Q: What does PBEsol ΔSCF on r2SCAN+rVV10 geometries give for an N atom (in C8H25HfN4; bonded to H, 2 C and Hf; donating an H bond to O) of reacted Hf(NMe2)4 (turned into C8H25HfN4 (with H from the slab, on N and O)) on HfO2(001) (monoclinic, aminated, 3.8 bridging NH2 + 3.8 bridging OH per nm²) (θ = 0.95 nm⁻²) (remark: not checked against measurements; the surface is metastable, as it has a lower form; other products may be lower)?
A: The N 1s BE shift from N attached to 2 C and one Hf in TDMAHf vapor is 0.84 eV.

Task: estimate the DD-PBE0 on HSE06 geometries result for the V_La-Si_La associate in hexagonal La2O3 (charge -1, spin 1/2, about C1 symmetry, nucleus: La with 7 O at 2.35 to 2.99 Å, 4.15 Å from the atom with the most spin) (remark: this charge is never the stable one).
Answer: local spin population from Voronoi analysis 0.000 electrons

Q: What does HSE06 on r2SCAN geometries give for a Ga atom (bonded to 4 O; 2.95 Å from the defect) at an O vacancy holding two H (charge +2; as one H on metal and a hydroxyl; the missing O was bonded to 3 Ga; nearest metals Ga at 2.0 Å, Ga at 2.1 Å, Ga at 2.3 Å, Ga at 2.8 Å and Ga at 3.1 Å) in amorphous In-Ga oxide (In:Ga = 1:2) (remark: such values missed their lab check; a learned potential made the glass; the sign means little, as η is near 1)?
A: The ⁷¹Ga quadrupole coupling constant (C_Q) is -19.1 MHz.

Q: What does r²SCAN give for an O atom (bonded to 3 In; 1.57 Å from the defect) at interstitial H (charge +1; as a hydroxyl; nearest metals In at 2.6 Å, In at 2.7 Å, In at 2.8 Å, In at 2.9 Å and In at 3.0 Å) in amorphous In-Zn-O with In:Zn = 5:1 (remark: such values missed their lab check; a learned potential made the glass)?
A: The C_Q (e²qQ/h) of ¹⁷O is 3.20 MHz and the asymmetry parameter of the nuclear quadrupole interaction is 0.74.

Task: estimate the CCSD(T)//ωB97X-D3(BJ) result for the gas-phase protolysis In(CH3)2I + HI → In(CH3)I2 + CH4.
Answer: reaction enthalpy ΔH_r (298 K) -158.1 kJ/mol

Task: estimate the RPBE result for Ag at the Σ7 (0001) twist grain boundary in hcp Ru (one segregated atom for every 1.33 nm² of boundary) (remark: the same calculation in r2SCAN missed its lab check).
Answer: solute segregation energy to the lowest-energy site from a substitutional site in bulk Ru (negative if bound) -0.71 eV

Q: What does HSE06 give for the P_i defect in N2OSi2 (Cmc21, #36) (μ_i = μ_i(pure element) for every species) (remark: a lower state may be missing; not checked against measurements)?
A: The formation energy E_f of the defect with charge +3 for a Fermi level at the top of the valence band is 0.03 eV.

Task: estimate the rev-vdW-DF2 on r2SCAN+rVV10 geometries result for the reaction Si-CH3 + CH3OH → Si-OCH3 + CH4 of one molecule with one Si-CH3 bond in amorphous carbon-doped silicon oxide (SiCOH) with a methyl/Si molar ratio of one third (represented by Si30C10O55H30) (lowest among the bonds of this kind examined) (remark: the same calculation in r2SCAN+rVV10 missed its lab check on reaction energies; the glass is a bond-switching model).
Answer: E(reacted glass) + E(gas-phase by-product) − E(pristine glass) − E(gas-phase reactant) -1.30 eV

Task: estimate the r2SCAN with HSE06 band edges result for a vanadium atom occupying a Ba lattice site in tetragonal BaO3Ti (under the most favourable growth conditions for the dopant, Δμ_V = -0.06 eV and Δμ_Ba = -2.11 eV relative to the elemental phases) (remark: the perfect host is probably unstable at 0 K; not checked against measurements).
Answer: formation energy E_f of the defect with charge +3 for a Fermi level at the top of the valence band -5.51 eV, formation energy E_f of the defect with charge +2 for a Fermi level at the top of the valence band -3.47 eV, formation energy E_f of the defect with charge +1 for a Fermi level at the top of the valence band -1.66 eV, formation energy E_f of the defect with charge 0 for a Fermi level at the top of the valence band 1.47 eV and formation energy with the Fermi level at midgap -0.55 eV

Q: What does optB88-vdW//rev-vdW-DF2 give for the surface reaction CF3_ads → CF2_ads + F_ads on single-crystal Rh(100) (remark: the same calculation in rev-vdW-DF2 missed its lab check)?
A: The forward activation barrier from the adsorbed reactant is 0.32 eV.

Task: estimate the harmonic transition-state theory on rev-vdW-DF2 result for the reaction Si3H8* → SiH3SiHSiH3* + H* on Ni-terminated δ-Ni2Si(100) (axes b < a < c) precovered with 2.9 CH2CHCH2 per nm² (supercell area of 1.05 nm²) (remark: this method missed its lab check on clean surfaces' barriers; the layer rearranges into a higher form than its reference, and a lower one may exist).
Answer: log10 of the reactive uptake coefficient at 300 °C, excluding site blocking by the layer 0.0

Task: estimate the DD-r2SCAN result for the S_Zn defect in zinc-blende SZn (energetically preferred configuration in each charge state) (remark: not checked against measurements).
Answer: ΔV_rel (q = -1, E_F = E_V) 11.3 Å3, relaxation volume (charge state -1, electron reservoir at the CBM) 1.4 Å3, (dE_f/dε_∥)_min over orientations, (001) biaxial strain, tension positive, q = -1, E_F = E_VBM -57 meV/%, (dE_f/dε_∥)_max over orientations, (001) biaxial strain, tension positive, q = -1, E_F = E_VBM -39 meV/%, lowest slope of formation energy vs. tensile strain among defect orientations, uniaxial stress along [110], charge -1, Fermi level at the valence band maximum -53 meV/% and strain coefficient of the formation energy (tension positive) for uniaxial loading along [110] with free lateral relaxation, most positive over orientations, charge -1, Fermi level at E_V -6 meV/%

Task: estimate the HISS result for an interstitial C atom close to the interface between Al2O3 and 4H-SiC(0001) (a-Al2O3/4H-SiC(000-1) C-face, interface 2, 4.4 Å into the a-Al2O3, q = +2: 1 Al + 2 O neighbours, q = -2: 3 Al + 1 O neighbours) (remark: one site in one model; includes a wider rearrangement of the stack; not converged with the cell's size; the same calculation in HSE06 missed its lab check).
Answer: effective U for charge state +1 -0.94 eV and effective U for charge state 0 0.80 eV

Q: What does ωB97X-D3(BJ) give for an intermediate of the gas-phase ligand exchange BBr3 + Al(N(CH3)2)3 → BBr2N(CH3)2 + Al(N(CH3)2)2Br (singlet state, after bond formation but before bond cleavage)?
A: The Al–Br separation for the bond created by the reaction is 2.42 angstrom and the Mayer bond index of the Al-Br bond that the reaction creates is 0.68.

Q: What does HSE06 ΔSCF on r2SCAN geometries give for an O atom (neighbours Zn at 1.97 Å (which has 4 O), Zn at 2.08 Å (5 O), In at 2.17 Å (6 O), Zn at 2.37 Å (4 O); 2.57 Å from the defect) at interstitial H (charge -1; as H on metal; nearest metals Zn at 1.6 Å, In at 1.8 Å, Zn at 2.3 Å, Zn at 3.3 Å and In at 3.4 Å) in amorphous In-Zn-O with In:Zn = 1:2 (remark: not checked against measurements; a learned potential made the glass; usually not the lowest form at this charge; without the cell's charged background, about 0.2 eV higher per unit of positive charge)?
A: The O 1s core-level binding energy shift relative to the O average in the defect-free film is -0.71 eV.

Task: estimate the HSE06+D3(BJ) result for an undercoordinated O with one Al neighbor near the interface of amorphous Al2O3 on monolayer WSe2 (1.1 Å into the amorphous Al2O3 from interface 2, total charge 0, reaction: O-H → bare O + H on a nearby anion) (remark: one path at one site in one model; not checked against measurements).
Answer: energy of the initial state relative to the neutral passivated site alone 0.16 eV, energy of the transition state relative to the neutral passivated site alone 1.17 eV and energy of the final state relative to the neutral passivated site alone 1.02 eV

Task: estimate the PBEsol result for a single Zn atom adsorbed on monolayer 1T-PtS2 (remark: the same calculation in r2SCAN+rVV10 missed its lab check on barriers).
Answer: minimum activation energy for surface diffusion by hopping 0.182 eV

Task: estimate the HSE06-D3(BJ)//r2SCAN+rVV10 with a ωB97M-V cluster correction result for the etch step (*O)3SiCl + Cl2(g) → (*O)2SiCl2 + *OCl (Cl2 breaking the Si-O back bond) on α-cristobalite SiO2(101) with 4.9 Cl per nm² (1.63 nm² cell) (remark: r2SCAN+rVV10 missed its lab check on barriers; a lower path may exist).
Answer: barrier height ΔE‡ above the adsorbed pre-reaction complex 3.62 eV, E_TS (relative to separated reactants) 3.34 eV, reverse barrier height 1.11 eV and overall barrier height (largest energy of any state relative to any preceding state) 3.62 eV

Task: estimate the rev-vdW-DF2 result for Mn_5 on ML 1T-PtSe2 (lowest-energy structure found, unreacted with the surface) (remark: the same calculation in r2SCAN+rVV10 missed its lab check; rests on an intact structure that is metastable against reacting with the surface; a lower structure may have been missed; the flat form isn't level).
Answer: cohesive energy per atom of the adsorbed cluster, including its bonding to the surface, vs. free atoms (positive = bound) 2.11 eV

Task: estimate the ωB97X-D3(BJ) result for gaseous ZrCl3(NiPr2)⁺ (doublet, cation of: trichloro(diisopropylamido)zirconium).
Answer: Hirshfeld charge on Zr 0.69 e, q_Hirshfeld per Cl atom -0.09 e, Hirshfeld group charge of the N(i-Pr)₂ ligand 0.59 e, Hirshfeld ρ_s(Zr) 0.04, unpaired spin population on each chlorine from Hirshfeld analysis 0.00 and spin population on the N(iPr)2 ligand (Hirshfeld) 0.94

Task: estimate the PBEsol result for Mg at the Ir/β-Si3N4 coincidence phase boundary, (111) plane of Ir against (0001) plane of β-Si3N4 (one solute per 1.60 nm² of interface, lattice-matched at 25:3 surface cells with a 30° twist, mismatch strain of 3.2% and 3.2% taken up by Si3N4) (remark: the same calculation in r2SCAN missed its lab check; an idealized interface, with no sites tried inside the Si3N4; the fracture surfaces are metastable; includes a transfer of charge that parted faces wouldn't have).
Answer: free-surface minus interface segregation energy per solute atom (Rice-Wang, negative = embrittling), with the solute on the Si3N4 fracture surface 0.75 eV

Task: estimate the LAK on r2SCAN geometries result for an In atom (bonded to 5 O; 2.32 Å from the defect) at an O vacancy (charge +2; the missing O was bonded to 4 In; nearest metals In at 2.3 Å, In at 2.3 Å, In at 2.5 Å, In at 2.7 Å and Ga at 3.8 Å) in amorphous In-Ga oxide (In:Ga = 2:1) (remark: such values missed their lab check, which had only other elements; a learned potential made the glass).
Answer: ¹¹⁵In nuclear quadrupole coupling constant (C_Q) -217 MHz

Task: estimate the binary-encounter-Bethe (BEB) theory on G0W0 levels//ωB97X-D3(BJ) result for gaseous SiF3(O2CH) (name: trifluoro(formato)silane) (remark: this method missed its lab check).
Answer: total electron ionization (EI) cross-section maximum 10.1 Å²

Q: What does transition-state theory on RPBE//r2SCAN+rVV10 give for the ligand transfer F* + SOCl2 → Cl* + SOFCl, which hands Cl to a top Ga atom (originally bonded to 5 F) on GaF3(01-12) at its fivefold site (2.01 nm² cell) (remark: r2SCAN+rVV10 missed its lab check on barriers; the barrier may be largely the molecule's release from another site)?
A: The log10 of the rate per vacant site in s⁻¹ for barrier crossing from the gas phase, 1 Torr and 150 °C is -9.9, the log10 of the rate per vacant site in s⁻¹ for barrier crossing from the gas phase, 1 Torr and 250 °C is -8.1 and the log10 of the rate per vacant site in s⁻¹ for barrier crossing from the gas phase, 1 Torr and 350 °C is -6.8.

Task: estimate the r2SCAN+rVV10//rev-vdW-DF2 result for MoF5 adsorbed on the F-precovered (14.5 nm⁻²), Si-terminated (112) surface of tetragonal MoSi2 (supercell area of 1.24 nm²) (remark: the same calculation in rev-vdW-DF2 missed its lab check on clean surfaces; the surface itself rearranges; the layer rearranges into a lower form than its reference; an adsorbed state may be short-lived; it may split as it lands; the layer has a lower arrangement that the search missed; may include a further rebuilding of the surface; it binds differently on the clean surface).
Answer: change in E_ads with respect to the pristine surface (positive = less strongly bound) 2.43 eV

Q: What does HSE06 on r2SCAN geometries give for an H atom (neighbours Ga at 1.56 Å (which has 3 O), In at 2.15 Å (5 O); nearest O at 2.69 and 2.75 Å; H at 2.28 Å) at an O vacancy holding two H (charge 0; as two H on metals; the missing O was bonded to 3 Ga; nearest metals Ga at 2.1 Å, Ga at 2.3 Å, Ga at 2.9 Å, Zn at 3.0 Å and Ga at 3.2 Å) in amorphous In-Ga-Zn oxide (In:Ga:Zn = 1:4:1) (remark: such values missed their lab check, which had only other elements; a learned potential made the glass; includes a lasting rearrangement of the glass)?
A: The quadrupolar coupling C_Q(²H) is 0.088 MHz and the asymmetry parameter of the nuclear quadrupole interaction is 0.07.

Task: estimate the r2SCAN+rVV10 result for the band of the antisymmetric C-H stretch of CH3 bonded to N (4 modes per cell) at the reacting site after the step SiMe3* → SiMe2* + Me* (earlier: SiMe3(NMe2) dissociates at its bond to NMe2) on pristine Al(111) (1.1 nm² surface cell) (remark: the product may have lower forms).
Answer: average length of the stretching bonds 1.095 angstrom and longitudinal interatomic force constant (Cartesian IFC) of the bond 29.0 eV/Å²

Q: What does rev-vdW-DF2//r2SCAN+rVV10 give for the reaction O-Zr(C5H5)(NMe2)2* + O3 → O-Zr(C5H5)(NMe2)(NMeCH2-OOOH)* (oxidant's insertion; following O-H* + ZrCp(NMe2)3 → O-Zr(C5H5)(NMe2)2* + HNMe2; the grafted Zr is bonded to two O of the surface) on hydroxylated monoclinic ZrO2(-111), with 4.5 bridging OH per nm² (1.33 nm² cell) (remark: not checked against measurements; other bonds change too)?
A: The product energy referenced to the separated reactants is -2.41 eV.

Q: What does r2SCAN on HSE06 geometries give for the Zn_Sn defect in rutile O2Sn (P42/mnm, #136) (charge +2, spin 2, about C2v symmetry, nucleus: O with 2 Sn at 2.16 Å and 1 Zn at 2.33 Å, with the most spin, mean of 2 alike) (remark: a lower, rearranged state exists; in a test radical the isotropic part was over 25% off the all-electron value)?
A: The isotropic ¹⁷O hyperfine constant A_iso is -25.2 MHz and the ¹⁷O dipolar hyperfine coupling T (A∥ = a_iso + 2T) is -32.3 MHz.

Task: estimate the RPBE//rev-vdW-DF2 result for the reaction Ni(NO)* → Ni* + NO* on Ni/Si-terminated NiSi(010) (axes b < a < c).
Answer: forward activation barrier from the adsorbed reactant 0.41 eV

Task: estimate the r2SCAN-D4//ωB97X-D3(BJ) result for the gas-phase protolysis WF5I + HI → WF4I2 + HF (remark: the same calculation in ωB97M-V missed its lab check on transition metals' reaction enthalpies).
Answer: reaction enthalpy ΔH_r (298 K) 40.2 kJ/mol

Q: What does HSEsol give for the H_i-Ca_Ga associate in monoclinic Ga2O3 (energetically preferred configuration in each charge state) (remark: the supercell may bias an open shell's anisotropy; not checked against measurements)?
A: The strain derivative of the defect formation energy, dE_f/dε, for biaxial tension in the (001) plane, q = +1, E_F at the VBM is -229 meV/% and the dE^f/dε under [100] uniaxial tension, charge state +1, E_F = E_V is -63 meV/%.